First-principles data

zinc-blende Si0.5Sn0.5; DFT (PBE); relative energy vs. the Pm polymorph: -22.10 meV/atom